First-principles data

According to MS-PBEl, Nb6SnWS16 (space group Pm) (remark: doubtful: it includes the strain energy of another functional's geometry) has a formation energy referenced to the R3m phases of Nb₃WS₈ and Nb₃SnS₈ of 38.19 meV/atom.